| crystal | space group | functional | elastic constant C33 [GPa] | elastic constant C44 [GPa] |
|---|---|---|---|---|
| TaNbSe8 | P422 | DFT-PBEsol | 133.7 | 25.21 |